Simulation summary

compound & space group & system & method & result & expt. \\
\hline
ZrTc$_2$ & Fd$\bar{3}$m, #227 & - & DFT-r2SCAN & heat of formation -0.33 eV/atom & - \\
perovskite LaYO$_3$ & - & - & r2SCAN+rVV10 & average volume per atom 15.1 Å³/atom & - \\
Mo$_3$ReSi$_8$ & P4/mmm, #123 & - & DFT-r2SCAN & shear modulus 180 GPa; Young's modulus E 427 GPa & - \\
Ti$_4$Ni$_3$Pd$_9$ (0001) surface & P$\bar{6}$m2, #187 & nonmagnetic calculation & DFT-r2SCAN & surface energy σ 1.67 J m⁻² & - \\
Cs$_2$SiF$_6$ & Fm$\bar{3}$m, #225 & - & r2SCAN+rVV10 & calculated density 4.02 g/cm^3; energy above the lowest-energy combination of other phases -84 meV atom⁻¹; E$_{coh}$ per atom 4.77 eV/atom & - \\
zinc-blende MgSe & - & start: r²SCAN & G0W0 from r2SCAN & minimum direct G0W0 band gap (r2SCAN starting point) 4.63 eV; minimum direct gap minus fundamental gap from G0W0 on top of r2SCAN 0.00 eV & band gap 4.05 eV (zinc blende, 300 K) \\
Na$_2$Zn$_5$S$_6$ & P$\bar{4}$m2, #115 & - & r2SCAN+rVV10 & magnetic moment 0.00 μ_B/atom & - \\
MoSi2O7 & Ima2 & - & r2SCAN+U & calculated density 2.89 g/cm^3; energy above the lowest-energy combination of other phases 43 meV atom⁻¹ & - \\